Cs2NaIrF6 (Fm-3m, No. 225); HSE06 hybrid DFT; cell volume per atom 17.2 A^3/atom
BaSrIn (F-43m, No. 216); HISS; cell volume per atom 48.4 A^3/atom
Rb2AcBiS4 (P2/m, No. 10), at 2 GPa; MACE-MPA-0 (machine-learned potential); cell volume per atom 29.9 A^3/atom
Mo2InC (R3m, No. 160); r2SCAN meta-GGA; cell volume per atom 14.5 A^3/atom
ScZr2Al (P4/mmm, No. 123); rVV10; cell volume per atom 21.1 A^3/atom
Cu4Sn (I4/m, No. 87); optB88-vdW; cell volume per atom 14.0 A^3/atom
Ru4Al3Sn (Pmmm, No. 47); HISS+SOC; cell volume per atom 13.8 A^3/atom
Ba2ZrPtO6 (Fm-3m, No. 225); PET-OMAD-S (machine-learned potential); cell volume per atom 13.6 A^3/atom